Computed values

Within RPBE ΔSCF on r²SCAN+rVV10 geometries, a surface Pd atom (bonded to 9 Pd, and to S of the adsorbate; 0.1 Å above the adsorbate-free surface's top heavy atom; one of 2 alike) beside intact adsorbed EtSH on Pd(111) (clean surface) (adsorbed at an areal density of 0.95/nm²) (remark: its lab check passed, but had no case like this) is found to have a Pd 3d5/2 binding energy (referenced to the Fermi level, calibrated to one measured line) of 335.33 eV and a Pd 3d5/2 binding energy shift relative to the substrate peak of 0.24 eV.